gas-phase ligand exchange between RuO(CH<sub>3</sub>)<sub>2</sub>F<sub>2</sub> and Al(CH<sub>3</sub>)<sub>3</sub> to form RuO(CH<sub>3</sub>)<sub>3</sub>F and Al(CH<sub>3</sub>)<sub>2</sub>F by collision theory for hard spheres 5 Å across (remark: not checked against measurements; no saddle was found, and the real rate may be far lower) -> log10 of the upper-bound bimolecular rate constant in cm³/(molecule·s) at 100 °C (high-pressure limit) -9.5, log10 of the upper-bound bimolecular rate constant in cm³/(molecule·s) at 200 °C (high-pressure limit) -9.5, log10 of the upper-bound bimolecular rate constant in cm³/(molecule·s) at 300 °C (high-pressure limit) -9.4, log10 of the upper-bound bimolecular rate constant in cm³/(molecule·s) at 400 °C (high-pressure limit) -9.4
amorphous In-Ga mixed oxide with a molar In-to-Ga ratio of 3:1, O atom (bonded to 2 In and 1 Ga; 3.39 Å from the defect) at interstitial H (charge -1; as H on metal; nearest metals Ga at 1.6 Å, Ga at 2.9 Å, In at 2.9 Å, In at 3.0 Å and Ga at 3.2 Å) by HSE06 on r²SCAN geometries (remark: such values missed their lab check; a learned potential made the glass; usually not the lowest form at this charge) -> ¹⁷O quadrupolar coupling constant C_Q 4.31 MHz
GaN, Sc-Li pair (Sc<sub>Ga</sub>–Li<sub>Ga</sub>), charge -1, spin 1/2, about C1 symmetry, nucleus: Sc with 4 N at 1.99 to 2.11 Å, part of the defect, 4.65 Å from the atom with the most spin by r²SCAN on HSE06 geometries (remark: transition-metal guests' couplings missed their lab check) -> isotropic ⁴⁵Sc hyperfine coupling constant A<sub>iso</sub> 1.51 MHz, anisotropic hyperfine constant b of ⁴⁵Sc (A∥ = a + 2b) 1.12 MHz
hydroxylated (-111)-oriented monoclinic HfO<sub>2</sub> surface with 2.3 × 10¹⁴ terminal and 2.3 × 10¹⁴ bridging OH per cm², band of the Si-H stretch of SiH bonded to Hf and two O (one mode per cell) at the reacting site after the step O-H* + SiH3(NSi2H6) → O-SiH3* + disilazane, computational cell 1.3 nm² in area by DFT (PBEsol) (remark: such values missed their lab check in r2SCAN+rVV10; the product may have lower forms) -> ω<sub>harm</sub> 2124 cm-1
theta-Al<sub>2</sub>O<sub>3</sub>, vacancy-N pair (V<sub>Al</sub>–N<sub>O</sub>), charge -1, spin 1/2, on the Al site with 4 O at a mean 1.77 Å and the O site with 3 Al at a mean 1.79 Å, about C1 symmetry, nucleus: Al with 5 O at 1.82 to 1.97 Å and 1 N at 2.02 Å, part of the defect, 2.02 Å from the atom with the most spin by hybrid DFT (HSE06) (remark: this charge is never the stable one; the sign means little, as η is near 1) -> ²⁷Al quadrupolar coupling constant -5.52 MHz, η<sub>Q</sub> 0.98
a-InGaZnO (In:Ga:Zn = 3:2:1), Zn atom (bonded to 4 O; 2.70 Å from the defect) at interstitial H (charge -1; as H on metal; nearest metals Ga at 1.6 Å, In at 2.3 Å, Zn at 2.7 Å, In at 2.8 Å and In at 3.3 Å) by DFT (r2SCAN) (remark: such values missed their lab check; a learned potential made the glass; usually not the lowest form at this charge) -> ⁶⁷Zn quadrupolar coupling constant C_Q 25.9 MHz, asymmetry parameter η of the electric field gradient tensor 0.49
interfacial N dangling bond backed by two Al and one Ga, with F added, in Si<sub>3</sub>N<sub>4</sub> on the polar faces of Al<sub>0.25</sub>Ga<sub>0.75</sub>N, Si<sub>3</sub>N<sub>4</sub>/Al<sub>0.25</sub>Ga<sub>0.75</sub>N interface 2, nitrogen-polar (000-1) orientation of the Al<sub>0.25</sub>Ga<sub>0.75</sub>N, 1.0 Å into the Al<sub>0.25</sub>Ga<sub>0.75</sub>N by TASK (remark: one site in one model; a lower structure may be missing; the passivant doesn't stay bonded at the defect; the defect moves or rebonds away from this site; its depth differs with its charge; the same calculation in HSE06 missed its lab check) -> ε(-1/-2) − E<sub>VBM</sub>, Al<sub>0.25</sub>Ga<sub>0.75</sub>N 1.58 eV
hydrogen-passivated germanium (110) surface outside the reaction site, reaction CH3* + H* → CH4(g) (recombinative desorption) at two top atoms that face each other across a trough (Ge-CH3 and Ge-H), slab model with a 1.36 nm² lateral cell by RPBE//r²SCAN+rVV10 (remark: not checked against measurements; a state with two lone dangling bonds may have a lower, spin-polarized form) -> ΔE<sub>rxn</sub> (separated products) 0.64 eV, reaction energy ΔE before by-product desorption, products adsorbed 0.68 eV, desorption energy of the gaseous product -0.04 eV
AsGa, vacancy-Sn pair (V<sub>Ga</sub>–Sn<sub>Ga</sub>), most stable geometry for each charge state by DFT (r2SCAN) -> algebraically smallest eigenvalue of P<sub>ij</sub>, the elastic dipole tensor, in the 0 charge state (positive if the crystal expands) -3.7 eV, intermediate eigenvalue of the elastic dipole tensor in charge state 0 (positive for lattice expansion) -2.9 eV, highest principal component of the elastic dipole tensor, P<sub>max</sub> (charge state 0, positive for expansion of the host) 2.1 eV
Hf<sub>0.5</sub>Zr<sub>0.5</sub>O<sub>2</sub> (polar orthorhombic, No. 29) doped with La and P on 6.25% and 6.25% of the cation sites respectively, stress-free, one SQS (Hf<sub>14</sub>Zr<sub>14</sub>La<sub>2</sub>P<sub>2</sub>O<sub>64</sub>), homogeneous switching, polar layers become spacers and spacers become polar by DFT (r2SCAN) (remark: not checked against measurements; the polar phase is strongly distorted; a more distorted form of the stress-free polar phase is lower) -> switching barrier E<sub>b</sub> 35.6 meV per formula unit, energy difference between the reversed and initial states at fixed dopant positions 11.6 meV per formula unit, half the switched polarization along c 40.4 μC/cm²
amorphous Al<sub>2</sub>O<sub>3</sub> capped with amorphous HfO<sub>2</sub>, Hf atom (bonded to 6 O at 1.95 to 2.29 Å; 2.4 Å from the defect's centre; 3.5 Å into the amorphous HfO2 from the interface) at an O vacancy (charge +2; 5.1 Å into the amorphous HfO2 from the interface) in a stack by hybrid DFT (HSE06) (remark: one small model of the interface; includes a wider rearrangement of the stack) -> IAO partial charge on Hf in the ground state 1.57 e
an intermediate of the gas-phase ligand exchange Ga(C2H5)3 + Ga(CH3)3 → Ga(C2H5)2(CH3) + Ga(C2H5)(CH3)2, singlet, with both the old and the new bonds, off the path by r²SCAN-D4//ωB97X-D3(BJ) (remark: not checked against measurements) -> enthalpy relative to the separated reactants at 298 K -32.9 kJ/mol
F-covered Au(111) at a coverage of 1.1 F atoms/nm², starting from the clean surface, reaction F(g) → F(surface), periodic surface cell, 0.87 nm² in area by RPBE//r²SCAN+rVV10 (remark: r2SCAN+rVV10 missed its lab check) -> ΔE<sub>r</sub> averaged over coverage from 0 to this value -2.34 eV
P-doped amorphous SiO2 (PSG) with eight Si atoms for every P atom (simulation cell Si<sub>32</sub>P<sub>4</sub>O<sub>74</sub>), reaction P-O + CH3OH → P-OCH3 + H-O of one molecule with one P-O bond, one site chosen for a low-lying TS, bond length 1.58 Å, attacked P neighbors: 4 O, leaving O neighbors: 1 P + 1 Si, P–O–Si angle: 137° by rev-vdW-DF2 on r²SCAN+rVV10 geometries (remark: not checked against measurements; the glass is a bond-switching model) -> insertion energy of the intact molecule from the gas phase to a site beside the bond in the empty glass -0.52 eV
gaseous PtH2(MeCp)(CH3) by ωB97X-D3(BJ) -> dipole moment μ 2.11 D
amorphous phase of As<sub>2</sub>Se<sub>3</sub>, reaction Se-Se + H2O → Se-OH + H-Se of one molecule with one Se-Se bond, at one 2.36 Å bond picked for a low product, with the attacked Se bonded to 1 Se and 1 As, and the leaving Se to 1 Se and 1 As at an angle of 108° to the bond by r²SCAN+rVV10 (remark: this method missed its lab check on reaction energies; a learned potential made the glass) -> reaction free energy (25 °C, 1 bar of each gas) 1.28 eV, reaction free energy (400 °C, 1 bar of each gas) 1.81 eV, reaction free energy (900 °C, 1 bar of each gas) 2.46 eV